DFT results

TaCoNi$_2$ in #139 was studied in r2SCAN meta-GGA, where its enthalpy of formation equals -0.2 eV/atom.
LiZrIrSn in #215 was studied in DFT (PBEsol), where its enthalpy of formation equals -0.5 eV/atom.
Ca$_2$ScNbO$_6$ in #123 was studied in r2SCAN meta-GGA, where its enthalpy of formation equals -3.3 eV/atom.
AgPdSn in #216 was studied in r2SCAN meta-GGA, where its enthalpy of formation equals -0.2 eV/atom.
zinc iron oxide (ZnFe$_2$O$_4$) in #74 was studied in DFT (PBEsol), where its enthalpy of formation equals -1.3 eV/atom. When ZnFe2O4 (cubic, Fd-3m) is measured, the formation enthalpy is -1171 kJ/mol.
Ti$_5$CuNi$_2$ in #131 was studied in DFT (PBEsol), where its enthalpy of formation equals -0.2 eV/atom.
RhCu$_5$ in #164 was studied in DFT (PBEsol), where its enthalpy of formation equals 0.0 eV/atom.
PtTe$_5$ in #65 was studied in MACE-MPA-0 (machine-learned potential), where its enthalpy of formation equals -0.2 eV/atom.
Within r2SCAN meta-GGA, gallium orthoniobate (GaNbO$_4$) in #1 (ordered P1 structure with 62% unlike-atom pairs) is found to have an enthalpy of formation of -2.5 eV/atom.
Within DFT (PBEsol), GdNiGe in #194 is found to have an enthalpy of formation of -0.8 eV/atom.
YNi$_3$Al$_2$ in #65 was studied in r2SCAN meta-GGA, where its enthalpy of formation equals -0.6 eV/atom.
Within r2SCAN meta-GGA, Cu$_2$HgPbS$_4$ in #121 is found to have an enthalpy of formation of -0.3 eV/atom.